DFT results

At the LAK ΔSCF on r²SCAN geometries level, an In atom (with a share of the trapped electrons; neighbours O at 2.10, 2.19, 2.19 and 2.20 Å; nearest metal In at 2.80 Å; 3.04 Å from the defect) at interstitial H (charge -1; as a hydroxyl; nearest metals Zn at 2.5 Å, In at 2.7 Å, Ga at 2.9 Å, In at 3.0 Å and In at 3.0 Å) in InGaZnO₄ (amorphous, quench rate = 270 K/ps) (remark: not checked against measurements; a learned potential made the glass; it may ionize in a larger cell; metals trap two of the electrons, and in HSE06 such forms are almost never as stable as charge +1; without the cell's charged background, about 0.2 eV higher per unit of positive charge) shows an In 3d core-level shift (CLS) from the mean In binding energy in the pristine film of -0.81 eV.